Q: What does r2SCAN+D4 give for PrOI [P4/nmm]?
A: The formation enthalpy is -2.96 eV atom⁻¹.

Task: estimate the evGW0 from r2SCAN result for SrScAlO4 [Pnma].
Answer: lowest direct quasiparticle bandgap at the evGW₀ level 7.20 eV

Q: What does r2SCAN give for Na2Cu2TeO6 [C2/m]?
A: The formation enthalpy is -1.28 eV atom⁻¹.

Task: estimate the PBE result for CsPrSe2 [R-3m].
Answer: formation enthalpy -1.73 eV atom⁻¹

In the lab, ZrCl3 (phase not stated) shows a formation enthalpy of -178.6 kcal/mol (298 K).
Task: estimate the r2SCAN+D4 result for ZrCl3 [R-3c].
Answer: formation enthalpy -2.01 eV atom⁻¹

Task: estimate the r2SCAN result for K2BeF4 [Fd-3m].
Answer: magnetization M 0.00 μ_B/atom

Task: estimate the r2SCAN result for LaFeAs2 [P4/nmm].
Answer: magnetization M 0.78 μ_B/atom

Q: What does r2SCAN+rVV10 give for EuIF [P4/nmm] (remark: the magnetic order is undecided)?
A: The largest atom-resolved magnetic moment is 6.77 μ_B, the saturation magnetisation μ_0M_s is 1.06 T and the energy of the lowest non-ferromagnetic order relative to the ferromagnetic state is 0.0 meV per magnetic atom.